| Crystal | Space group | Case | Functional | Result |
|---|---|---|---|---|
| NaCuZnF6 | R-3 | - | DFT (r2SCAN) | calculated least direct gap 1.30 eV |
| Na5InSe4 | I222 | - | the learned potential PET-MAD, at its own relaxed structure and not DFT's | volume by a learned potential 28.04 Å³ per atom; formation energy by a learned potential -1.161 eV per atom; energy above rivals by a learned potential 41 meV per atom |
| K2NiF4-type Sr2FeO4 | - | - | DFT (r2SCAN) | volume 13.0 Å³ per atom |
| RbSn2IF4 | Amm2 | - | hybrid DFT (HSE06) | net magnetic moment 0.00 μB per atom |
| V4Co2Ni3Si3 | C2 | - | DFT (r2SCAN) | bulk modulus 217 GPa |
| HfH | P63/mmc | - | DFT (r2SCAN) | volume 11.7 Å³ per atom |
| BaLu2F8 | I-4m2 | - | DFT (PBE) | density 5.60 g/cm³; energy above competing phases 298 meV/atom; cohesive energy 5.48 eV/atom |
| GeH3Br | Cmc21 | - | rev-vdW-DF2 | net magnetic moment 0.00 μB per atom |
| AuUO4 | P21/c | - | DFT (r2SCAN) | largest atomic moment 0.40 μB; magnetisation 0.00 T; lead of parallel spins over the best other order -12.2 meV per magnetic atom |
| Bi3TaO7 | P-1 | - | DFT (r2SCAN) | volume 14.9 Å³ per atom |
| Th3Zr2Pt5Sn5 | C2 | - | DFT (r2SCAN) | net magnetic moment 0.00 μB per atom |
| NaVMo2O8 | P2 | - | r²SCAN+U | density 4.79 g/cm³; energy above competing phases 36 meV/atom |
| MgCrO4 | Cmcm | - | DFT (r2SCAN) | density 3.22 g/cm³; cohesive energy 5.04 eV/atom |
| Ca2Sn2Si3O12 | I41/acd | compare: mixture | RPBE | band gap in RPBE 2.95 eV |
| LiMgGaF6 | P-31c | - | DFT (PBE) | net magnetic moment 0.00 μB per atom |
| Ba2BiSbO6 | R-3 | - | r²SCAN+rVV10 | formation energy -2.32 eV per atom |